{"formula": "tetragonal Nb5GaSb2", "sg": "I4/mcm, #140", "xc": "r2SCAN meta-GGA", "compression modulus [GPa]": 174}
{"formula": "Cs3K7BaSb4", "sg": "R3m", "xc": "r2SCAN meta-GGA", "compression modulus [GPa]": 15}